DFT results

With r2SCAN, we obtain for a (100)-oriented surface of orthorhombic BaTiO3 (#38) (top layer a half-occupied layer of BaO, then TiO2) a perpendicular relaxation of the outermost barium atoms away from the slab's central plane of -0.08 Å and a perpendicular relaxation of the outermost oxygen atoms away from the slab's central plane of -0.02 Å.

With r2SCAN, we obtain for a (001)-oriented surface of tetragonal BiCu3S4 (#121) (top layer a half-occupied layer of Cu, then 2 S) a perpendicular relaxation of the outermost copper atoms away from the slab's central plane of -1.07 Å.

With r2SCAN, we obtain for a (001)-oriented surface of tetragonal Ba2CuWO6 (#139) (top layer a half-occupied layer of Ba, then O) a perpendicular relaxation of the outermost barium atoms away from the slab's central plane of -0.40 Å.

Calculations on a (010)-oriented surface of orthorhombic Nb3SiTe6 (#62) (top layer 3 Te, then Nb3Si) with r2SCAN+rVV10 yield a perpendicular relaxation of the outermost tellurium atoms away from the slab's central plane of 0.00 Å.

Calculations on a (100)-oriented surface of monoclinic GeSiS3 (#14) (top layer S, then Si) with r2SCAN+rVV10 yield a perpendicular relaxation of the outermost sulfur atoms away from the slab's central plane of 0.02 Å.

Calculations on a (10-10)-oriented surface of hexagonal CaNiAl9 (#194) (top layer a half-occupied layer of Ca, then Al) with r2SCAN yield a perpendicular relaxation of the outermost calcium atoms away from the slab's central plane of -0.46 Å.

Calculations on a (112)-oriented surface of orthorhombic MnCrO4 (#63) (top layer O, then O, O and CrO) with r2SCAN+U yield a perpendicular relaxation of the outermost oxygen atoms away from the slab's central plane of 0.27 Å.

With r2SCAN, we obtain for a (110)-oriented surface of trirutile ZnTa2O6 (top layer 2 O, then O) a perpendicular relaxation of the outermost oxygen atoms away from the slab's central plane of 0.10 Å.

With r2SCAN, we obtain for a (110)-oriented surface of cubic Cs (#225) (top layer Cs, then Cs) a perpendicular relaxation of the outermost cesium atoms away from the slab's central plane of -0.07 Å.

Calculations on a (100)-oriented surface of B2 AgZn (top layer a half-occupied layer of Zn, then Ag) with r2SCAN yield a perpendicular relaxation of the outermost zinc atoms away from the slab's central plane of -0.27 Å.

With r2SCAN+rVV10, we obtain for the (0001) surface of Bi2GeTe4 (R-3m) (ending in Te over Bi) a perpendicular relaxation of the outermost tellurium atoms away from the slab's central plane of 0.00 Å.

Calculations on a (001)-oriented surface of orthorhombic K3Ag2F7 (#68) (top layer 2 F, then K3Ag2F3) with r2SCAN yield a perpendicular relaxation of the outermost fluorine atoms away from the slab's central plane of -0.35 Å.

Calculations on a (111)-oriented surface of monoclinic Ca5CoO6 (#12) (top layer Ca2O2, then CaCoO2) with r2SCAN+U yield a perpendicular relaxation of the outermost oxygen atoms away from the slab's central plane of -0.09 Å and a perpendicular relaxation of the outermost calcium atoms away from the slab's central plane of 0.03 Å.

With r2SCAN, we obtain for a (11-20)-oriented surface of rhombohedral Sc4IrZnGa2 (#166) (top layer Sc4IrZnGa2, then Sc4IrZnGa2) a perpendicular relaxation of the outermost scandium atoms away from the slab's central plane of 0.07 Å, a perpendicular relaxation of the outermost gallium atoms away from the slab's central plane of 0.38 Å, a perpendicular relaxation of the outermost zinc atoms away from the slab's central plane of -0.06 Å and a perpendicular relaxation of the outermost iridium atoms away from the slab's central plane of -0.43 Å.

Calculations on a (103)-oriented surface of tetragonal BaCu2As2 (#139) (top layer Cu, then As) with r2SCAN yield a perpendicular relaxation of the outermost copper atoms away from the slab's central plane of -0.79 Å.

With r2SCAN+U, we obtain for the (100) surface of TlCrO3 (Pnma) (ending in 2 O over TlO) a perpendicular relaxation of the outermost oxygen atoms away from the slab's central plane of -0.19 Å.

Calculations on a (110)-oriented surface of tetragonal In2TeSe4 (#87) (top layer a half-occupied layer of Te, then Se) with r2SCAN+rVV10 yield a perpendicular relaxation of the outermost tellurium atoms away from the slab's central plane of -0.42 Å.

With r2SCAN, we obtain for a (101)-oriented surface of tetragonal SrIr2Ge2 (#139) (top layer a half-occupied layer of Sr, then Ir) a perpendicular relaxation of the outermost strontium atoms away from the slab's central plane of -0.09 Å.

With r2SCAN, we obtain for the (0001) surface of Gd2CBr (P63/mmc) (ending in half a plane of Br over Gd) a perpendicular relaxation of the outermost bromine atoms away from the slab's central plane of -0.17 Å.

Calculations on the (11-20) surface of ZnAlPS (R3m) (ending in ZnAlPS over ZnAlPS) with r2SCAN yield a perpendicular relaxation of the outermost aluminum atoms away from the slab's central plane of -0.44 Å, a perpendicular relaxation of the outermost sulfur atoms away from the slab's central plane of 0.03 Å, a perpendicular relaxation of the outermost zinc atoms away from the slab's central plane of -0.45 Å and a perpendicular relaxation of the outermost phosphorus atoms away from the slab's central plane of 0.23 Å.

Calculations on a (10-110)-oriented surface of rhombohedral Hf5CN4 (#166) (top layer Hf5CN4, then Hf5CN4) with r2SCAN yield a perpendicular relaxation of the outermost nitrogen atoms away from the slab's central plane of 0.04 Å and a perpendicular relaxation of the outermost carbon atoms away from the slab's central plane of 0.08 Å.

With r2SCAN+rVV10, we obtain for a (100)-oriented surface of tetragonal ZnInGaSe4 (#82) (top layer 2 Se, then ZnInGa) a perpendicular relaxation of the outermost selenium atoms away from the slab's central plane of 0.10 Å.

With r2SCAN, we obtain for the (001) surface of Cs2SrV4O12 (P4/mmm) (ending in half a plane of Cs2Sr over 4 O) a perpendicular relaxation of the outermost strontium atoms away from the slab's central plane of -2.00 Å.

With r2SCAN, we obtain for a (111)-oriented surface of cubic ScRh2Al (#225) (top layer a half-occupied layer of Sc, then Rh) a perpendicular relaxation of the outermost scandium atoms away from the slab's central plane of -0.13 Å.